First-principles data

## Sn3ZrS3Se5 [P3m1]
HSE06 hybrid DFT results
computed smallest direct gap: 1.757 eV